First-principles data

## tetragonal GaBP2 (P-4m2)
PET-OMAD-S (machine-learned potential) results
bulk modulus B: 115 GPa